## low-density amorphous InGaZnO4 (5.24 g/cm³), O atom (bonded to 2 In and 2 Ga; 3.32 Å from the defect) at interstitial H (charge -1; as H on metal; nearest metals Ga at 1.6 Å, In at 2.0 Å, Ga at 2.9 Å, Ga at 3.1 Å and Ga at 3.1 Å)
LAK on r2SCAN geometries results
remark: such values missed their lab check; a learned potential made the glass; usually not the lowest form at this charge
¹⁷O quadrupolar coupling constant C_Q: -2.81 MHz